A free-standing 1.26 nm diameter [100] nanowire of cubic molybdenum (Im-3m, no. 229) (longitudinal transport at 300 K, 25 atoms per period) was studied in r2SCAN meta-GGA (remark: not checked against measurements), where its ballistic conductance equals 21.8 G₀, its ballistic conductance per unit cross-sectional area equals 1.36 ×10¹⁵ S/m², its ballistic conductance per unit area relative to bulk equals 1.11 and its conductivity ratio σ/σ_bulk assuming equal, constant relaxation times equals 0.758.

Within harmonic transition-state theory on RPBE//rev-vdW-DF2, the reaction Co(CH3C(CH2)CH3)(tmeda)Cl* → Co(tmeda)Cl* + CH3C(CH2)CH3* on Al/Co-terminated CoAl(110) (tmeda: tetramethylethylenediamine) (remark: a bond is so stretched that an adsorbate may be little more than its pieces; the barrier may be far too high, as the path may not begin at the reactant's lowest pose; no saddle, as the path falls straight to the products; further bonds break past the saddle) is found to have a 200 °C forward rate constant, log10(k/s⁻¹) of 10.8, a 300 °C forward rate constant, log10(k/s⁻¹) of 11.1 and a 400 °C forward rate constant, log10(k/s⁻¹) of 11.3.

Within rev-vdW-DF2, AlI4 adsorbed on Al-terminated Al3Ti(110) (remark: this method missed its lab check; a pose with a barely broken bond is lower; some starts fell apart, so it may be short-lived) is found to have a formation energy E_f with respect to solid aluminum and gaseous HI and H2 of -5.66 eV.

The removal of one surface atom as IrF(g) on bare Ir(111) following fluorine adsorption, 11.8 × 10¹⁴ cm⁻² F added (0.76 nm² surface cell) was studied in rev-vdW-DF2//r2SCAN+rVV10 (remark: not checked against measurements; an upper bound), where its removal energy at the easiest site found, with any ligands taken from the surface equals 7.45 eV.